Task: estimate the PBE0 result for ScYO₃ (space group P6₃/mmc, no. 194).
Answer: calculated band gap 5.62 eV
Experimentally, ScYO3 (amorphous) has a band gap of 6.0 eV (film).

Q: What does PBE+D3(BJ) give for Mo₂ReS₆ (space group Cm, no. 8) (-4.5% biaxial strain in the (001) plane)?
A: The calculated band gap is 0.00 eV.